Calculated properties

1. a 3-atom Co cluster on Si(100)-(2×1), with one Cl on each dimer atom, lowest form found, including any reaction with the surface: DFT-PBEsol (remark: the same calculation in r2SCAN+rVV10 missed its lab check; an atom lies within the surface; the lowest form lies wholly beneath the top layer; it reacts with the surface, and a lower structure may well be missing) binding energy per atom against isolated adatoms (positive if bound) 0.36 eV, energy per atom relative to the bulk metal 0.39 eV, binding energy per atom against free atoms (positive if bound) 5.43 eV
2. 6-atom Ag cluster on the bare, p(2×2)-reconstructed Ge(100) surface with buckled dimers, lowest-energy structure found, unreacted with the surface: rev-vdW-DF2 (remark: the same calculation in r2SCAN+rVV10 missed its lab check; may include a change of the surface itself) binding energy per atom against isolated adatoms (positive if bound) 0.25 eV